When HCOO_ads on rhodium (100) is calculated with rev-vdW-DF2, the net QTAIM charge on the adsorbate is -0.53 e, the Δφ on adsorption at 1.16 nm² per adsorbate is -0.25 eV and the wavenumber of the stiffest harmonic adsorbate mode is 2946 cm-1.